First-principles data

| crystal | case | functional | remark | result |
|---|---|---|---|---|
| Si substituted at Co sites of the B20 CoSi(001)/bcc Ta(110) coincidence interface | antisite density one per 1.15 nm², 6:15 coincidence cell, 1° rotation, Ta strained by 2.7% and -3.2% | r2SCAN meta-GGA | not checked against measurements; an idealized interface, with no sites tried inside the Ta; r2SCAN probably overstates its magnetism; the host has moments that may be an artifact; the interface was relaxed in a higher electronic state; the conductor would break within itself first | free-surface segregation energy from a substitutional site in bulk CoSi (negative if bound) (antisite atom on the Ta fracture surface) -2.25 eV |
| As substituting for Si at the coincidence interface of B20 CoSi(001) with two sheets of graphene | area per solute 0.77 nm², commensurate at 4:15 surface cells, twist angle of 15°, in-plane strains of 0.8% and -3% in the graphene | r2SCAN+rVV10 | not checked against measurements; an idealized interface, with no sites tried inside the graphene; r2SCAN probably overstates its magnetism; may not be fully relaxed; the host has moments that may be an artifact; the interface was relaxed in a higher electronic state | E_seg^FS, substitutional solute from bulk CoSi to the CoSi fracture surface (negative = bound) -1.69 eV |